Calculated properties

According to r2SCAN on HSE06 geometries, Ti substituting for Mg (Ti_Mg) in magnesium oxide (charge +1, spin 1/2, about D4h symmetry, nucleus: Ti with 6 O at 2.01 to 2.09 Å, part of the defect and with the most spin) (remark: not checked against measurements) has a nuclear quadrupole coupling constant CQ of ⁴⁷Ti of 31.3 MHz.